{"compound": "hexagonal SrNiO3", "space_group": "P63/mmc", "system": "-1.5% uniaxial strain along [1-100]", "method": "HISS", "theoretical direct gap E_g,dir [eV]": 3.847}